Computed values

## Cu2NbO3 (P-1)
DFT (r2SCAN) results
formation energy: -1.77 eV per atom